First-principles data

[GGA-PBEsol] rhombohedral RbLuSe2 (rubidium lutetium selenide) [R-3m]: computed bandgap energy = 1.9 eV
[PBE+D3(BJ)] hexagonal InS (indium sulfide) [P63/mmc]: computed bandgap energy = 0.8 eV; vs experimental value: InS (orthorhombic, Pnnm): band gap 2.07 eV (4.2 K)
[WC] monoclinic ZnSiO3(001) [C2/m], 11.0 Å thick film: computed bandgap energy = 3.0 eV
[GGA-PBEsol] O3-NaCoO2(11-20), 10.1 Å thick film: computed bandgap energy = 0.0 eV
[HSE06@PBE] tetragonal MgPbO2 (magnesium lead oxide) [P4mm], ultrathin sheet, layer count 1: computed bandgap energy = 3.8 eV
[r²SCAN+D4] trigonal Sb2S3 [P-3m1], ultrathin sheet, N = 2 layers: computed bandgap energy = 0.7 eV; vs experimental value: bulk Sb2S3 (Pnma): band gap 1.63 eV (300 K, direct)
[r²SCAN] monoclinic InGaO3 [C2/m], (001) surface, 11.8 Å film: computed bandgap energy = 1.1 eV; vs experimental value: bulk InGaO3 (β-Ga2O3 type, C2/m): band gap 3.3 eV (approximate)
[GGA-PBE] rhombohedral GaAlAsBi(11-20) [R3m], 4.3 Å thick film: computed bandgap energy = 1.3 eV